Computed values

GGA-PBEsol predicts that InAlGaAs₂Sb (#8) has an isotropic aggregate VP of 4.370 km s⁻¹, a transverse acoustic velocity vT in polycrystalline form of 2.424 km s⁻¹ and a Debye temperature derived from elastic moduli of 269.4 K. PET-OMAD-S (machine-learned potential) gives LaRhTe (#216) an isotropic aggregate VP of 4.297 km s⁻¹, a transverse acoustic velocity vT in polycrystalline form of 2.191 km s⁻¹ and a Debye temperature derived from elastic moduli of 250.8 K. GGA-PBEsol gives In₃Al₄SbAs₆ (#8) an isotropic aggregate VP of 4.689 km s⁻¹, a transverse acoustic velocity vT in polycrystalline form of 2.592 km s⁻¹ and a Debye temperature derived from elastic moduli of 291.3 K. GGA-PBEsol predicts that AgZn₂AlSO₃ (#8) has an isotropic aggregate VP of 5.350 km s⁻¹, a transverse acoustic velocity vT in polycrystalline form of 2.319 km s⁻¹ and a Debye temperature derived from elastic moduli of 326.0 K.